{"formula": "WPt2Co", "sg": "Cmcm, orthorhombic", "xc": "r²SCAN", "remark": "doubtful: it includes the strain energy of another functional's geometry", "formation energy from the elements [eV atom⁻¹]": -0.13}
{"formula": "SrYAuS3", "sg": "P21/m", "xc": "GW (G₀W₀@r²SCAN)", "computed band gap [eV]": 1.01}